Computed values

gaseous RhCp(CO)2, name: dicarbonyl(cyclopentadienyl)rhodium by G0W0@ωB97X-D3(BJ)//ωB97X-D3(BJ) (remark: not checked against measurements) → ionisation energy of occupied level 13, counted from the highest, degenerate levels grouped 18.0 eV, ionisation energy of occupied level 14, counted from the highest, degenerate levels grouped 18.4 eV, ionisation energy of occupied level 15, counted from the highest, degenerate levels grouped 18.6 eV, ionisation energy of occupied level 16, counted from the highest, degenerate levels grouped 18.8 eV, ionisation energy of occupied level 17, counted from the highest, degenerate levels grouped 22.9 eV, ionisation energy of occupied level 18, counted from the highest, degenerate levels grouped 27.4 eV